antiperovskite Mn3PdN (space group Pm-3m, cubic), (110)-oriented surface, terminated by half a layer of Mn over MnPdN / r2SCAN / outward relaxation of surface Mn atoms relative to the slab center: -0.09 angstrom
BaSbSe2F (space group P-1, triclinic), (012)-oriented surface, terminated by SbSe (out of SbSe2) over Se (out of SbSe2) and Ba / r²SCAN+rVV10 / outward relaxation of surface Sb atoms relative to the slab center: -0.07 angstrom / outward relaxation of surface Se atoms relative to the slab center: -0.04 angstrom
Ru4Al3B2 (space group P4/mmm, tetragonal), (210)-oriented surface, terminated by half a layer of Ru2Al over B / r2SCAN / outward relaxation of surface Ru atoms relative to the slab center: -0.42 angstrom / outward relaxation of surface Al atoms relative to the slab center: 0.01 angstrom
BaDyCuTe3 (space group Cmcm, orthorhombic), (130)-oriented surface, terminated by Cu over Ba / r²SCAN+rVV10 / outward relaxation of surface Cu atoms relative to the slab center: -0.64 angstrom
B2 MnZn (space group Pm-3m, cubic), (111)-oriented surface, terminated by half a layer of Zn over Mn / r2SCAN / outward relaxation of surface Zn atoms relative to the slab center: -0.21 angstrom
L21 Ru2TiSn, (111)-oriented surface, terminated by half a layer of Ti over Ru / r2SCAN / outward relaxation of surface Ti atoms relative to the slab center: -0.34 angstrom
NbRh2Cu (space group P4/mmm), (111) surface, ending in NbRh2Cu over NbRh2Cu / r2SCAN / outward relaxation of surface Nb atoms relative to the slab center: -0.12 angstrom / outward relaxation of surface Rh atoms relative to the slab center: -0.04 angstrom / outward relaxation of surface Cu atoms relative to the slab center: 0.03 angstrom
RbIn3S5 (space group P2/m, monoclinic), (100)-oriented surface, terminated by half a layer of S over S and InS / r²SCAN+rVV10 / outward relaxation of surface S atoms relative to the slab center: 0.01 angstrom